First-principles data

zinc-blende InAs (F-43m), Se on As's site, charge +1; HSE06 hybrid DFT; distance between Se and its 4 nearest In neighbours: 2.76 angstrom; radial force constant k$_{r}$ between Se and each of its 4 nearest In neighbours: 2.5 eV/Å²